DFT results

ZnMn2Se4 (Fd-3m) by GGA-PBE → density of electronic states g(E) within roughly 0.4 eV on either side of the Fermi level 0.436 states/eV per atom, spin polarization near the Fermi level 52.50 %, largest atomic spin magnetic moment 3.998 Bohr magnetons
Al3PSb2 (Imm2) by PET-OMat-S (machine-learned potential) → Voigt–Reuss–Hill shear modulus 33.09 GPa, aggregate Young's modulus Y (VRH) 83.26 GPa, polycrystalline Poisson's ratio ν (Hill average) 0.258, empirically predicted hardness H_V 4.997 GPa, isotropic aggregate V_P 5.246 km/s, transverse elastic wave velocity in the polycrystal 2.996 km/s
Ge3Si2C (I-4m2) by LDA → unit-cell parameter a 3.657 Å, c-axis lattice parameter 15.69 Å, ρ 4.528 g/cc, mean NN distance 2.215 Å
Na2BaFe4F12 (Cm) by PBE+U → volume 14.2 Å3/atom
CuInAsCl (I212121), +2% biaxial strain in the (100) plane by GGA-PBEsol → volume 24.4 Å3/atom
SrCaAl4Si4 (P2/m), -3% (001) biaxial strain, out-of-plane dimension fixed by GGA-PBE → mean NN distance 2.576 Å, shortest Al–neighbor distance in the first coordination shell 2.458 Å, longest Al–neighbour distance in the first coordination sphere 2.583 Å
ordered W0.75Mo0.25O3 (I4mm), under an applied pressure of 6 GPa by GGA-PBEsol (remark: doubtful) → harmonic mean of the directional hole effective masses 1.623 m_0
BaSrZr2O6 (Amm2) by RPBE → E_f -3.31 eV/atom
TiMoSe4 (P-6m2), +1% uniaxial deformation along [0001] by PBE+D3(BJ) → calculated band gap 0.00 eV
CsCl-type LaZn by r²SCAN → density of electronic states g(E) within roughly 0.2 eV on either side of the Fermi level 1.004 states/eV per atom, mean Fermi velocity ⟨v_F⟩ 4.112 10⁵ m/s
zinc-blende AlAs (F-43m), at 3 GPa by LDA → average electron effective mass 0.31 m_0; vs experiment: AlAs (zinc blende, F-43m) at ambient pressure: electron mass 0.71 m_e (density-of-states)
MoFeB8 (C2/m) by GGA-PBE → ρ 4.968 g/cc, mean NN distance 1.808 Å, unit-cell parameter a 7.361 Å, lattice parameter b 3.006 Å, c-axis lattice parameter 7.277 Å, interaxial angle β in the conventional cell 98.43 °